Simulation summary

- amorphous indium gallium oxide with an atomic In:Ga ratio of 1:1, In atom (bonded to 5 O; 2.95 Å from the defect) at interstitial H (charge -1; as H on metal; nearest metals Ga at 1.6 Å, In at 1.9 Å, Ga at 2.7 Å, In at 2.9 Å and Ga at 3.0 Å): HSE06 on r2SCAN geometries (remark: such values missed their lab check, which had only other elements; a learned potential made the glass; usually not the lowest form at this charge) indium-115 quadrupolar coupling C_Q -184 MHz